Simulation summary

- β-Si3N4(0001) with 6.0 NH2 and 6.0 NH per nm², C atom (in a molecule with no bond to the surface; bonded to 3 H and C; one of 6 alike) of intact adsorbed 2,2,6,6-tetramethyl-3,5-heptanedione (enol), coverage 0.67 per nm²: HSE06 ΔSCF on r²SCAN+rVV10 geometries (remark: its lab check passed, but had no case like this) core-level C 1s binding energy (from the vacuum level of the adsorbate-free surface, calibrated to one measured line) 289.25 eV
- diffusion of N on interstitial sites along the (011) twin boundary in TiSi₂ of C54 type, cell setting with a < b < c: r²SCAN (remark: not checked against measurements) segregation energy from the same defect in bulk TiSi2 (negative if bound) -0.31 eV